Simulation summary

We ran DFT (PBEsol) on the step along [01-1] (that of faces tilted towards (111)) on the (211) surface of cubic molybdenum (Mo) (space group Im$\bar{3}$m) (unreconstructed monatomic step, vicinal (433) surface, terrace width 6.3 Å, Mo atom with coordination number 12 (cutoff 3.25 Å)) and found that its outward displacement from the bulk site (normal to the vicinal surface) is 0.01 Å, its mean change in its bond lengths from the bulk is -1.5 % and its centre of its occupied d states (relative to the Fermi level) is -2.66 eV.
When a (310)-oriented surface of cubic ruthenium aluminide (RuAl) (space group Pm$\bar{3}$m) (Ru atom 1.62 Å beneath the outermost atom of a relaxed 1×1 slab, Ru–Al-terminated on both sides, thickness 16.0 Å, interlayer spacing 0.94 Å at the cleavage plane) is calculated with r2SCAN meta-GGA (remark: r2SCAN probably overstates the clean faces' magnetism), the outward displacement from the bulk site is 0.12 Å, the lateral displacement from the bulk site is 0.00 Å, the Bader charge is -2.45 e, the shortest Ru-Al distance is 2.464 Å and the atomic magnetic moment is 0.02 μB.
We ran DFT (PBEsol) on the B step (close-packed, with a triangular microfacet) on the (111) surface of scandium trialuminide (Al$_{3}$Sc) (L12 structure, unreconstructed, one layer high, from the vicinal (332) surface with terraces 13.3 Å wide, second lowest-energy edge termination in PBEsol at midway chemical potentials, whose least coordinated atom is Sc with 7 neighbours, with 0.33 more Sc atoms per period than the crystal and its terraces would have, mean over the Al atoms with 11 neighbours within 3.46 Å) and found that its outward displacement from the bulk site (normal to the vicinal surface) is 0.11 Å and its mean change in its bond lengths from the bulk is 0.8 %.
When the step along [001] on the (110) surface of NiAl (space group Pm-3m) (unreconstructed, one layer high, from the vicinal (320) surface with terraces 10.1 Å wide, second lowest-energy edge termination in PBEsol at midway chemical potentials, whose least coordinated atom is Ni with 8 neighbours, with 0.5 fewer Al atoms per period than the crystal and its terraces would have, for the Ni atom with 10 neighbours within 2.98 Å) is calculated with DFT (PBEsol), the outward displacement from the bulk site (normal to the vicinal surface) is -0.13 Å, the mean change in its bond lengths from the bulk is -1.5 % and the centre of its occupied d states (relative to the Fermi level) is -1.99 eV.
We ran DFT (PBEsol) on the step along [001] on the (110) surface of tungsten disilicide (WSi$_{2}$) (C11b structure, unreconstructed, one layer high, from the vicinal (530) surface with terraces 9.1 Å wide, mean over the Si atoms with 8 neighbours within 3.13 Å) and found that its outward displacement from the bulk site (normal to the vicinal surface) is 0.01 Å and its mean change in its bond lengths from the bulk is -0.1 %.
We ran DFT (PBEsol) on the A step (close-packed, with a square microfacet) on the (111) surface of Ir (space group Fm-3m) (unreconstructed, one layer high, from the vicinal (223) surface with terraces 11.0 Å wide, for the Ir atom with 10 neighbours within 3.25 Å) and found that its outward displacement from the bulk site (normal to the vicinal surface) is 0.05 Å, its mean change in its bond lengths from the bulk is 0.0 % and its centre of its occupied d states (relative to the Fermi level) is -3.29 eV.
When the step along [1-12] on the (110) surface of cubic copper (Cu) (space group Fm$\bar{3}$m) (unreconstructed monatomic step, vicinal (7 5 $\bar{1}$) surface, terrace width 6.2 Å, Cu atom with coordination number 7 (cutoff 3.03 Å)) is calculated with DFT (PBEsol), the outward displacement from the bulk site (normal to the vicinal surface) is -0.08 Å, the mean change in its bond lengths from the bulk is -2.0 % and the centre of its occupied d states (relative to the Fermi level) is -2.40 eV.
When the B step (close-packed, with a triangular microfacet) on the (111) surface of cubic rhodium (Rh) (space group Fm$\bar{3}$m) (unreconstructed monatomic step, vicinal (221) surface, terrace width 7.7 Å, Rh atom with coordination number 11 (cutoff 3.20 Å)) is calculated with DFT (PBEsol), the outward displacement from the bulk site (normal to the vicinal surface) is 0.04 Å, the mean change in its bond lengths from the bulk is -0.2 % and the centre of its occupied d states (relative to the Fermi level) is -2.91 eV.
We ran r2SCAN meta-GGA on a (110)-oriented surface of cubic cobalt disilicide (CoSi$_{2}$) (space group Fm$\bar{3}$m) (CaF2-type, Si site 0.10 Å beneath the outermost atom of a 16.9 Å slab, each surface terminated by Co and Si, cut across a 1.88 Å interplanar gap, relaxed in a 1×1 surface unit cell) and found that its outward displacement from the bulk site is -0.08 Å, its lateral displacement from the bulk site is 0.01 Å, its Bader charge is 0.37 e and its shortest Si-Co distance is 2.259 Å.
We ran DFT (PBEsol) on the open step along [11-2] on the (111) surface of cubic aluminum (Al) (space group Fm$\bar{3}$m) (unreconstructed monatomic step, vicinal (132) surface, terrace width 5.7 Å, Al atom with coordination number 11 (cutoff 3.41 Å)) and found that its outward displacement from the bulk site (normal to the vicinal surface) is 0.03 Å and its mean change in its bond lengths from the bulk is 0.0 %.
When the B step (close-packed, with a triangular microfacet) on the N-ended (111) surface of cubic titanium nitride (TiN) (space group Fm$\bar{3}$m) (stepped (221) surface, 8.6 Å terraces separated by unreconstructed monolayer-high steps, edge termination favored by PBEsol at the middle of the chemical potential range, least coordinated site N with 3 neighbors, 0.67 N atoms per period short of the bulk-plus-terrace count, mean value for N atoms having 3 neighbors in a 2.53 Å radius) is calculated with DFT (PBEsol), the outward displacement from the bulk site (normal to the vicinal surface) is -0.15 Å and the mean change in its bond lengths from the bulk is -9.0 %.
We ran DFT (PBEsol) on the close-packed steps (A and B in turn) on the (0001) surface of hexagonal ruthenium (Ru) (space group P6$_{3}$/mmc) (vicinal (01$\bar{1}$6), 7.0 Å terraces, step height 1 ML, no reconstruction, avg. of 2 alternating steps, avg. over Ru sites with CN = 9 for r$_{cut}$ = 3.15 Å) and found that its outward displacement from the bulk site (normal to the vicinal surface) is -0.07 Å, its mean change in its bond lengths from the bulk is -1.4 % and its centre of its occupied d states (relative to the Fermi level) is -2.84 eV.
We ran DFT (PBEsol) on the open step along [11-2] on the (111) surface of NiSi2 (fluorite structure, unreconstructed, terrace ending in a whole Si-Ni-Si layer, one layer high, from the vicinal (132) surface with terraces 7.6 Å wide, third lowest-energy edge termination in PBEsol at midway chemical potentials, whose least coordinated atom is Ni with 4 neighbours, with 1 fewer Si atom per period than the crystal and its terraces would have, for the Ni atom with 6 neighbours within 2.80 Å) and found that its outward displacement from the bulk site (normal to the vicinal surface) is -0.12 Å, its mean change in its bond lengths from the bulk is -1.6 % and its centre of its occupied d states (relative to the Fermi level) is -2.85 eV.
We ran DFT (PBEsol) on the step along [1-11] on the (110) surface of molybdenum disilicide (MoSi$_{2}$) (C11b structure, unreconstructed, one layer high, from the vicinal (3 2 -1) surface with terraces 9.8 Å wide, second lowest-energy edge termination in PBEsol at midway chemical potentials, whose least coordinated atom is Si with 5 neighbours, with 1 more Si atom per period than the crystal and its terraces would have, for the Si atom with 9 neighbours within 3.13 Å) and found that its outward displacement from the bulk site (normal to the vicinal surface) is 0.19 Å and its mean change in its bond lengths from the bulk is 1.6 %.
We ran r2SCAN meta-GGA on a (001)-oriented surface of tetragonal vanadium trialuminide (VAl$_{3}$) (space group I4/mmm) (D022 structure, 16.5 Å slab, relaxed in the 1×1 cell, cut between atomic planes 2.06 Å apart, with Al outermost on one side and V and Al on the other, on the side cut with Al outermost, for the Al atom 2.04 Å below the outermost atom) (remark: r2SCAN probably overstates the clean faces' magnetism) and found that its outward displacement from the bulk site is -0.02 Å, its lateral displacement from the bulk site is 0.00 Å, its Bader charge is 0.10 e, its shortest Al-V distance is 2.646 Å and its atomic magnetic moment is 0.00 μB.
When the (10-11) surface of SiC (space group P63mc) (4H polytype, 15.5 Å slab, relaxed in the 1×1 cell, cut between atomic planes 0.48 Å apart, with Si outermost on one side and C on the other, on the side cut with C outermost, for the Si atom 0.71 Å below the outermost atom) is calculated with r2SCAN meta-GGA (remark: may depend on the slab's thickness), the outward displacement from the bulk site is -0.17 Å, the lateral displacement from the bulk site is 0.03 Å, the Bader charge is 2.48 e, the shortest Si-C distance is 1.731 Å and the atomic magnetic moment is 0.00 μB.